- Si2 Ta3 (P4/mbm, #127): r²SCAN crystallographic density Dx 12.74 g cm⁻³, atomisation energy per atom 7.25 eV/atom, DOS at EF 0.571 per eV per atom
- Nb1 Ni2 O6 Sc1 (R3, #146): r2SCAN+U crystallographic density Dx 5.36 g cm⁻³, energy above the lowest-energy combination of other phases 58 meV atom⁻¹
- SiSe (P42/ncm): r2SCAN+rVV10 crystallographic density Dx 3.34 g cm⁻³, energy above the lowest-energy combination of other phases 23 meV atom⁻¹, atomisation energy per atom 4.11 eV/atom
- Hf1 N1 Sc2 (P3m1, #156): r²SCAN crystallographic density Dx 6.81 g cm⁻³, energy above the lowest-energy combination of other phases 35 meV atom⁻¹, atomisation energy per atom 5.87 eV/atom, DOS at EF 0.55 per eV per atom
- Ga1 Hg2 Li1 S4 (I-4, #82): r2SCAN+rVV10 crystallographic density Dx 5.64 g cm⁻³, energy above the lowest-energy combination of other phases 21 meV atom⁻¹, atomisation energy per atom 3.00 eV/atom
- BiCuInSe4 (C2/m): r2SCAN+rVV10 crystallographic density Dx 6.29 g cm⁻³, energy above the lowest-energy combination of other phases 94 meV atom⁻¹, atomisation energy per atom 3.25 eV/atom, DOS at EF 0.53 per eV per atom
- Bi1 N1 Ni3 (Cmcm, #63): r2SCAN+rVV10 crystallographic density Dx 10.02 g cm⁻³, energy above the lowest-energy combination of other phases 181 meV atom⁻¹, atomisation energy per atom 4.24 eV/atom, DOS at EF 0.52 per eV per atom
- Al1 As2 Y1 (P3m1, #156): r2SCAN+rVV10 crystallographic density Dx 4.54 g cm⁻³, energy above the lowest-energy combination of other phases 266 meV atom⁻¹, atomisation energy per atom 4.51 eV/atom
- Ba2 C6 Mg1 N6 O6 (R-3, #148): r²SCAN crystallographic density Dx 3.83 g cm⁻³, energy above the lowest-energy combination of other phases 2 meV atom⁻¹, atomisation energy per atom 5.95 eV/atom
- K4 Li1 N3 Sn2 (P2_12_12_1, #19): r²SCAN crystallographic density Dx 2.67 g cm⁻³, energy above the lowest-energy combination of other phases 37 meV atom⁻¹, atomisation energy per atom 2.84 eV/atom
- Cd1 Pt1 (P2_13, #198): r2SCAN+rVV10 crystallographic density Dx 14.69 g cm⁻³, energy above the lowest-energy combination of other phases 155 meV atom⁻¹, atomisation energy per atom 3.98 eV/atom, DOS at EF 0.41 per eV per atom
- Ba1 Cu1 N1 (C2/c, #15), nonmagnetic calculation: r²SCAN crystallographic density Dx 5.76 g cm⁻³, atomisation energy per atom 4.06 eV/atom, DOS at EF 0.024 per eV per atom
- C1 F1 La1 (C2/m, #12): r2SCAN+rVV10 crystallographic density Dx 5.74 g cm⁻³, energy above the lowest-energy combination of other phases -33 meV atom⁻¹, atomisation energy per atom 6.52 eV/atom, DOS at EF 0.27 per eV per atom
- Bi3Sb5Te2Se7S3 (P21/m): r2SCAN+rVV10 crystallographic density Dx 5.99 g cm⁻³, energy above the lowest-energy combination of other phases 39 meV atom⁻¹, atomisation energy per atom 3.03 eV/atom
- Pd1 Sb3 V3 (P-1, #2): r2SCAN+rVV10 crystallographic density Dx 7.74 g cm⁻³, energy above the lowest-energy combination of other phases 52 meV atom⁻¹, atomisation energy per atom 4.22 eV/atom, DOS at EF 0.49 per eV per atom
- V6SnSb (Pm-3): r²SCAN crystallographic density Dx 7.61 g cm⁻³, energy above the lowest-energy combination of other phases 16 meV atom⁻¹, atomisation energy per atom 4.43 eV/atom, DOS at EF 0.87 per eV per atom